First-principles data

BaAlSiH in P3m1 by G0W0 with the Wannier-Mott model (from r2SCAN) (remark: estimated for the indirect exciton, with the direct one at 1.69 eV, and with the binding by the Wannier-Mott model) → calculated G0W0+BSE optical gap 1.30 eV
TaAlBa$_2$O$_6$ in Fm$\bar{3}$m, #225 by G0W0 with the Bethe-Salpeter equation (from r2SCAN) → calculated G0W0+BSE optical gap 4.85 eV, lowest direct exciton energy (G0W0+BSE) 4.85 eV, calculated exciton binding energy included in the optical gap 0.85 eV
AgCsH$_2$ in I$\bar{4}$2d, #122 by G0W0 with the Wannier-Mott model (from r2SCAN) (remark: with the binding by the Wannier-Mott model) → calculated G0W0+BSE optical gap 3.52 eV
YAlF6 in Fm-3m by G0W0 with the Bethe-Salpeter equation (from r2SCAN) → calculated G0W0+BSE optical gap 10.49 eV, lowest direct exciton energy (G0W0+BSE) 10.49 eV, calculated exciton binding energy included in the optical gap 1.68 eV